Calculated properties

We ran r²SCAN+rVV10 on BaAsS3 [P2_1/c] and found that its orientation-averaged dn/dp is 46.80 10⁻³ per GPa, its largest stress-optical coefficient is 31.26 per TPa, its maximum acousto-optic figure of merit M_2 for longitudinal waves is 104.3 10⁻¹⁵ s³/kg and its largest Brillouin scattering figure of merit n⁷p²/ρv is 2134.9 10⁻⁹ m² s/kg.